Simulation summary

Within HISS, a neutral Sn vacancy (site 2 of 3) in Sn3Ge7Si6 (Cm) (32-atom cell) is found to have a density of states within about 0.4 eV of the Fermi level of 0.117 states/eV per atom.
A (10-10) film of Nb4V2C3 (about 9 Å thick ({11-20} on the underlying hexagonal axes), with W for the outermost Nb) was studied in PBEsol, where its work function equals 3.9 eV.
The (100) surface plane of Sc3GeN (P4/mbm) (6.1 Å thick) was studied in HSE06, where its work function equals 2.8 eV.
GdTlSe2 (gadolinium thallium selenide) (R-3m) was studied in OFR2, where its largest spin moment on one atom equals 6.644 μB.
Within r2SCAN, CoCrFeO4 (cobalt chromium iron oxide) (Imma) (remark: not the ground state) is found to have a density of states within about 0.4 eV of the Fermi level of 0.232 states/eV per atom, a spin polarisation near the Fermi level of -27.55 % and a largest spin moment on one atom of 3.865 μB.
The (100) surface plane of LaTiGe (lanthanum titanium germanide) (P4/nmm) (10.3 Å thick) was studied in HSE06, where its calculated band gap equals 0.0 eV.
Within PBEsol+DMFT, the (010) surface plane of HfTi2CrC4 (hafnium titanium chromium carbide) (C2/m) (4.6 Å thick) is found to have a largest lasting moment of a d shell in the paramagnet of 0.929 μB, a largest instantaneous moment of a d shell of 2.026 μB and a mass enhancement of the quasiparticles of 1.201.
In experiments on undoped ZrO2 (tetragonal, P42/nmc), the band gap is 5.8 eV. Within optB86b-vdW, a Ga atom occupying a Zr lattice site in t-zirconium(IV) oxide (substituted fraction x = 1/8) is found to have a calculated widest gap near the Fermi level of 4.027 eV and a calculated gap between filled and empty levels of 0.000 eV.
Within HISS, Hf7TaC6N2 (Cm) is found to have a density of states within about 0.4 eV of the Fermi level of 0.163 states/eV per atom.
The (100) surface plane of CuGaAl intermetallic (P4/nmm) (4.1 Å thick) was studied in optB88-vdW, where its work function equals 4.7 eV.
Within r2SCAN, SrMgGe (strontium magnesium germanide) (Pnma) is found to have an energy of formation of -0.6 eV per atom.
ordered InSe0.75S0.25 (Pm) was studied in SCAN+rVV10 (remark: doubtful: it includes the strain energy of another functional's geometry), where its energy of formation equals -0.6 eV per atom.